PET-OMat-S (machine-learned potential) predicts that a Se-for-As substitution (Se$_\text{As}$) (site 3 of 4) in In$_3$Ga$_3$P$_2$As$_4$ [P1] (1-in-8 replacement) has a ΔE$_{sub}$ of -0.36 eV.
evGW0@r2SCAN gives P substituting for O (site 2 of 2) in fergusonite LaNbO4 [C2/c] (1 in 16) a theoretical gap between the highest occupied and lowest unoccupied levels of 1.972 eV.
TASK gives nickel dichloride [P6$_3$mc] (remark: doubtful) a CBM effective mass of 1.84 m_0.
MACE-MPA-0 (machine-learned potential) predicts that Mn substituting for Cr in TiCr2 [Fd-3m] (1 in 16) has a ΔE$_{sub}$ of -0.33 eV.
HSE06 gives the (001) surface of SrCoGe2O6 [C2/c] (5.3 Å film) an electron affinity χ of 2.89 eV.
HSE06 gives Be substituting for Mg in NiAs-type MgTe [P63/mmc] (5.56% Be) a unit-cell parameter a of 4.206 Å, a unit-cell edge length c of 6.828 Å, an avg. dopant–NN distance (6 neighbors) of 2.821 Å and a change in cell volume per atom of 0.293 %.
PBEsol predicts that a neutral H vacancy defect (Vac$_\text{H}$) in SrAsH [R3m] (48 atoms per supercell) (remark: doubtful) has a M$_{tot}$ per cell of 0.483 μ_B and a maximum spin magnetic moment on a single atom of 0.155 μ_B.
r2SCAN gives the Pd$_4$SiP(1 1 0) surface [I4$_1$/amd] (t$_{film}$ = 6.0 Å) an average nearest-neighbor distance of 2.417 Å, a film thickness (nucleus to nucleus) of 3.977 Å and a separation of the closest pair of atoms of 2.386 Å.
PBEsol gives a W-for-Si substitution (W$_\text{Si}$) in sinoite (disilicon dinitride oxide) (1-in-24 replacement) (remark: doubtful) a theoretical maximum bandgap in the neighbourhood of the Fermi energy of 2.334 eV.
HSE06 predicts that a neutral In vacancy in Rh6In3B2Sn2 [P-62m] (26-atom cell, from the pure elements) (remark: doubtful: it includes the strain energy of another functional's geometry) has a defect formation energy of 2.98 eV.
DD-r2SCANH predicts that Sb substituting for Nb in Ba2LaNbO6 [C2/m] (1 in 4) has a theoretical maximum bandgap in the neighbourhood of the Fermi energy of 5.528 eV and a theoretical gap between the highest occupied and lowest unoccupied levels of 5.528 eV.
HSE06 gives the (11-20) surface of YSc2Pd4Zn [R-3m] (9.1 Å film) an electron work function of 3.52 eV.